First-principles data

Within HSE06 hybrid DFT, Hf2ZrN (space group P4/nmm, no. 129) (remark: without LO-TO splitting) is found to have a highest Γ-point phonon frequency of 512 1/cm. CF3I (space group Cmce, no. 64) (under an applied pressure of 1.5 GPa) was studied in r²SCAN+D3(BJ) (remark: without LO-TO splitting), where its highest Γ-point phonon frequency equals 1176 1/cm. PbHg3S2Se2 (space group Cmm2, no. 35) was studied in PET-MAD-S 1.6 (machine-learned potential) (remark: without LO-TO splitting), where its highest Γ-point phonon frequency equals 270 1/cm. cubic CsPbCl3 (space group Pm-3m) (-2% biaxial strain in the (001) plane) was studied in MACE-MPA-0 (machine-learned potential) (remark: without LO-TO splitting), where its highest Γ-point phonon frequency equals 139 1/cm. Within DFT (PBEsol), InScY2N4 (space group C2/m, no. 12) (remark: without LO-TO splitting) is found to have a highest Γ-point phonon frequency of 569 1/cm. Within PET-OMat-S (machine-learned potential), Co3FeY2 (space group R-3m, no. 166) (remark: without LO-TO splitting) is found to have a highest Γ-point phonon frequency of 246 1/cm. HfAuF6 (space group Fm-3m) was studied in PET-MAD-S 1.6 (machine-learned potential) (remark: without LO-TO splitting), where its highest Γ-point phonon frequency equals 647 1/cm. Cu3Co (space group Pm-3m, no. 221) was studied in HSE06 hybrid DFT (remark: without LO-TO splitting), where its highest Γ-point phonon frequency equals 242 1/cm.